Simulation summary

Task: estimate the r²SCAN+rVV10 result for the (001) surface of Pb3SnTe4 [P4/mmm] (ending in PbTe over PbTe and SnTe and, on the other side, ending in PbTe over SnTe).
Answer: average surface energy 0.34 J/m^2 and isotropic part of the mean tensile surface stress 0.1 N/m

Task: estimate the DFT (r2SCAN) result for hexagonal ordered SnTa0.5Nb0.5S2(10-11) surface [P-6m2] (Nb-terminated, with Sn and S beneath and, on the other side, Ta-terminated, with S beneath).
Answer: average surface energy 0.98 J/m^2 and isotropic part of the mean tensile surface stress 0.5 N/m

Task: estimate the DFT (r2SCAN) result for monoclinic HgCu2GeSe2S2(110) surface [C2] (terminated by a half-occupied layer of Hg, with Se beneath and, on the other side, terminated by a half-occupied layer of Hg, with S beneath).
Answer: average surface energy 0.41 J/m^2 and isotropic part of the mean tensile surface stress -0.2 N/m

Task: estimate the DFT (r2SCAN) result for hexagonal Mn6YGe6(0001) surface [P6/mmm] (terminated by 2 Ge, with Ge beneath and, on the other side, Ge-terminated, with 3 Mn beneath).
Answer: average surface energy 1.60 J/m^2 and isotropic part of the mean tensile surface stress 0.5 N/m

Q: What does DFT (r2SCAN) give for tetragonal GeP(101) surface (Ge-terminated, with P beneath and, on the other side, P-terminated, with Ge beneath)?
A: The average surface energy is 0.34 J/m^2 and the isotropic part of the mean tensile surface stress is 1.1 N/m.

Q: What does r²SCAN+rVV10 give for the (041) surface of HfTe5 [Cmcm] (ending in Te (out of 3 Te) over Te, Hf, 3 Te, 2 Te (out of 3 Te) and Te and, on the other side, ending in Te (out of 3 Te) over Te, Te, Hf, Te, 3 Te, 2 Te (out of 3 Te) and Te)?
A: The average surface energy is 0.23 J/m^2 and the isotropic part of the mean tensile surface stress is 0.1 N/m.

Task: estimate the DFT (r2SCAN) result for the (101) surface of La2Pd4P3 [I-4m2] (ending in half a plane of La over Pd, La and P and, on the other side, ending in half a plane of La over Pd).
Answer: average surface energy 1.37 J/m^2 and isotropic part of the mean tensile surface stress 0.7 N/m

Task: estimate the DFT (r2SCAN) result for cubic Al4Pt4Sr3(211) surface [I-43m] (Sr2Al-terminated, with 2 Pt beneath and, on the other side, terminated by 2 Al, with SrPtAl beneath).
Answer: average surface energy 1.15 J/m^2 and isotropic part of the mean tensile surface stress 1.1 N/m

Task: estimate the DFT (r2SCAN) result for orthorhombic V(010) surface [Pmma] (V-terminated, with V beneath).
Answer: average surface energy 2.67 J/m^2 and isotropic part of the mean tensile surface stress 2.2 N/m
In experiments on V (bcc, Im-3m), the mean surface energy is 2.5 J/m².

Task: estimate the DFT (r2SCAN) result for tetragonal NbAs(001) surface [I41md] (As-terminated, with Nb beneath and, on the other side, Nb-terminated, with As beneath).
Answer: average surface energy 2.12 J/m^2 and isotropic part of the mean tensile surface stress 1.2 N/m

Q: What does DFT (r2SCAN) give for the (210) surface of luzonite-type InGa3P4 [P-43m] (ending in P over InGa and, on the other side, ending in P over 2 Ga)?
A: The average surface energy is 1.08 J/m^2, the surface LUMO depth below the bulk conduction band minimum is 0.38 eV and the isotropic part of the mean tensile surface stress is 2.0 N/m.

Q: What does DFT (r2SCAN) give for cubic Ir7Fe(111) surface [Fm-3m] (terminated by 4 Ir, with FeIr3 beneath and, on the other side, FeIr3-terminated, with 4 Ir beneath)?
A: The average surface energy is 2.44 J/m^2 and the isotropic part of the mean tensile surface stress is 4.2 N/m.